Calculated properties

| compound | symmetry | system | method | remark | result |
|---|---|---|---|---|---|
| rhombohedral HgPbSeTe | R3m | at 1.5 GPa | rSCAN | - | atomic volume 28 Å³ per atom |
| orthorhombic WTiO5 | Pmc21 | - | WC | doubtful | hole effective mass (harmonic mean over directions) 1.629 m_0 |
| cubic MnCd3O4 | Pm-3m | -1.5% uniaxial strain parallel to [001] | DFT (PBEsol) | - | density of electronic states g(E) within roughly 0.4 eV on either side of the Fermi level 0.071 states/eV per atom; maximum atom-resolved spin moment 4.392 Bohr magnetons; strain energy E_s 1.132 meV/atom; σ_uniaxial (tensile > 0) -2.040 GPa |
| rhombohedral SnCu2GeO6 | R3 | - | PBE+U | - | maximum atom-resolved spin moment 0.638 Bohr magnetons |
| monoclinic Al4Ga3InN8 | Pm | - | DFT (PBEsol) | - | atomic volume 11 Å³ per atom |
| monoclinic CaCdMg2Se4 | Cm | ε_biax = +3% in the (001) plane, all other strains zero | r2SCAN meta-GGA | - | ⟨d_NN⟩ 2.660 angstrom; shortest Mg nearest-neighbour distance 2.603 angstrom; maximum first-shell bond length around magnesium 2.707 angstrom |
| rock-salt hafnium carbide | Fm-3m | ε_biax = -1% in the (001) plane | PW91 | - | atomic volume 12 Å³ per atom |
| W2Rh3Co3 | Amm2 | - | DFT (PBEsol) | - | maximum first-shell bond length around cobalt 2.735 angstrom |